HSE06-D3//r2SCAN+rVV10 run on BuOH adsorbed on diamond(100)-(2×1), with one H on each dimer atom, molecularly adsorbed at 0.99 per nm² (remark: not checked against measurements) finished: adsorption energy (negative if bound) = -0.40 eV
scalar-relativistic Hartree-Fock run on an isolated pair of neutral Na and Si atoms, lowest electronic state found, relative to the separate atoms (remark: not checked against measurements) finished: interaction potential at an internuclear distance of 0.8 Å = 95.96 eV, interaction potential at an internuclear distance of 0.9 Å = 59.81 eV, interaction potential at an internuclear distance of 1 Å = 39.13 eV, interaction potential at an internuclear distance of 1.1 Å = 26.85 eV, interaction potential at an internuclear distance of 1.2 Å = 19.21 eV, interaction potential at an internuclear distance of 1.3 Å = 14.19 eV
r2SCAN+rVV10 run on Ru (0001), bare, bis(diethylamino)silane adsorbed on a full inhibitor layer of aniline (bound by aniline → C6H6N* + ½ H2; 1.9 per nm²), cell footprint 1.57 nm² finished: shortest Si–Ru distance between the molecule and the surface (Si in the molecule, Ru in the surface) = 2.36 Å, shortest H–Ru distance between the molecule and the surface (H in the molecule, Ru in the surface) = 1.65 Å, vertical distance of the precursor's Si above the undisturbed layer's highest heavy atom = 0.0 Å, Bader net charge of the adsorbate = -0.06 e
scalar-relativistic Hartree-Fock run on pair of neutral H atoms in vacuum, lowest electronic state found, relative to the separated-atom limit (remark: not checked against measurements) finished: interaction potential at an internuclear distance of 0.05 Å = 238.1 eV, interaction potential at an internuclear distance of 0.07 Å = 156.4 eV, interaction potential at an internuclear distance of 0.1 Å = 95.84 eV, interaction potential at an internuclear distance of 0.125 Å = 68.12 eV, interaction potential at an internuclear distance of 0.15 Å = 50.06 eV, interaction potential at an internuclear distance of 0.2 Å = 28.46 eV
transition-state theory on r2SCAN+rVV10 run on bare Cu(111), tetrakis(dimethylamido)hafnium adsorbed on a full inhibitor layer of pyridine (bound by pyridine → C5H4N* + ½ H2; 4.7 per nm²), less one molecule per cell,, 1.48 nm² cell, gas at 10 Pa (remark: not checked against measurements; with estimated vibrations) finished: log10 of the equilibrium fractional coverage by the intact molecule at 250 °C, ignoring reactions = -6.6
r2SCAN+rVV10 run on one In adatom on pristine θ-TaN(0001) with Ta termination, no chemical reaction with the support (remark: this method missed its lab check; the program warned about an electronic state; the slab's magnetism may be an artefact) finished: binding energy relative to the free atom (positive = bound) = 3.48 eV
HSE06+D3(BJ) run on Se vacancy with added 2 F near the interface of amorphous HfO2 on monolayer WSe2, z = 1.6 Å into the WSe2 monolayer, with z = 0 at interface 1 (remark: one site in one model) finished: total spin moment in charge state 0 = 0.00 Bohr magnetons
LAK + Boltzmann transport with a constant mean free path run on Zr3NiO (space group Cmcm), r2SCAN structure, axes a < c < b (remark: the same calculation in r2SCAN missed its lab check; a component's sign depends on the scattering that is assumed) finished: 295 K ordinary Hall coeff. (low field, B along a, − for electrons, + for holes) = -1.69 ×10⁻¹⁰ m³/C, ordinary Hall coefficient R0 at 295 K in a weak field parallel to b (negative for electron-like carriers) = -2.97 ×10⁻¹⁰ m³/C, ordinary Hall coefficient R0 in the low-field limit (T = 295 K, H ∥ c, negative for electrons) = 0.438 ×10⁻¹⁰ m³/C, direction-averaged initial slope dρ_H/dB of the ordinary Hall resistivity at 295 K (negative if electron-like) = -1.41 ×10⁻¹⁰ m³/C
optB88-vdW//r2SCAN+rVV10 run on bare W(110), reaction AlCl3 → AlCl2* + Cl* at a full inhibitor layer of aniline (bound by aniline → C6H6N* + ½ H2; 2.0 per nm²), less one molecule per cell,, 1.48 nm² cell (remark: not checked against measurements) finished: ETS relative to the separated reactants = -2.81 eV, Ea from the adsorbed state = 0.02 eV, reaction energy with the products still adsorbed, referenced to the separated reactants = -3.02 eV
rev-vdW-DF2 on r2SCAN+rVV10 geometries run on hydrogenated amorphous silicon carbonitride (SiCN:H) with 39% H (modelled as Si36N22C28H54), reaction Si-CH3 + H2O → Si-OH + CH4 of one molecule with one Si-CH3 bond, at one 1.87 Å bond picked as typical, with the attacked Si bonded to 2 N and 2 C, and the leaving C to 3 H and 1 Si at angles of 110°, 111° and 113° to the bond (remark: the same calculation in r2SCAN+rVV10 missed its lab check on reaction energies; the glass is a bond-switching model) finished: overall reaction energy from the separated molecule and glass to the reacted glass and gaseous by-product (negative if exothermic) = -1.08 eV
RPBE ΔSCF on r2SCAN+rVV10 geometries run on bare (111)-oriented rhodium surface, C atom (bonded to 3 H and Si; one of 3 alike) of intact adsorbed SiMe3Cl, surface coverage 1.01 nm⁻² (remark: its lab check passed, but had no case like this; at best metastable, as a reacted form is lower; the hole is probably overscreened in this small cell) finished: C 1s BE (vs. EF, one-point calibration to experiment) = 284.11 eV
ωB97M-V//ωB97X-D3(BJ) run on the gas-phase dissociative ionization e⁻ + AlCl(SMe) → AlCl + SMe⁺ + 2 e⁻ (remark: not checked against measurements) finished: minimum energy thermochemically required for the reaction at 0 K = 10.79 eV